{"formula": "Ba2Au2Tl", "sg": "P4/mbm", "xc": "r2SCAN", "D_calc [g cm⁻³]": 9.06, "E_hull (compound itself excluded from the hull) [meV per atom]": 15, "cohesive energy [eV/atom]": 3.30, "DOS(E_F) [per eV per atom]": 0.63}
{"formula": "caesium calcium bromide (CsCaBr3)", "sg": "No. 194", "xc": "r²SCAN+rVV10", "magnetic moment per atom [μB per atom]": 0.00}
{"formula": "YZn4Al4P8", "sg": "P-3m1", "xc": "a learned potential, Reuss's bound at 300 K, on a structure that the potential relaxed and DFT didn't", "MLFF Reuss bound on the bulk modulus at T = 300 K [GPa]": 82.7}
{"formula": "ZnCuCaSi2", "sg": "No. 119", "xc": "r2SCAN", "calculated electronic band gap [eV]": 0.00}
{"formula": "caesium borohydride (CsBH4)", "sg": "No. 216", "xc": "r²SCAN, static, by perturbation theory", "powder average of the second-order non-linear coefficient d at zero frequency [pm/V]": 0.13, "maximum static SHG coefficient for parallel polarizations [pm/V]": 0.18}
{"formula": "In2IrLa6", "sg": "No. 189", "xc": "PBEsol", "D_calc [g cm⁻³]": 7.78, "DOS(E_F) [per eV per atom]": 1.21}
{"formula": "Ca2Rh3Ga", "sg": "R-3m", "xc": "isotropic Eliashberg theory in PBEsol", "superconducting T_c within the isotropic approximation to Eliashberg theory [K]": 0.1}
{"formula": "Pb2K2Se3", "sg": "No. 146", "xc": "PBEsol, on the structure from r²SCAN", "optical dielectric constant ε_∞ (PBEsol)": 7.54}